Computed values

We ran MACE-MPA-0 (machine-learned potential) on Rh4 Ti1 V3 (I4/mmm, tetragonal) (remark: doubtful: the cell and its end members may not have kept one structure) and found that its energy of mixing from TiRh and VRh in the P4/mmm structure is 22.03 meV/atom.
We ran LDA (VWN) on Rh2 Ti1 V1 (P4/mmm, tetragonal) (remark: doubtful: it includes the strain energy of another functional's geometry) and found that its energy of mixing from TiRh and VRh in the P4/mmm structure is 45.65 meV/atom.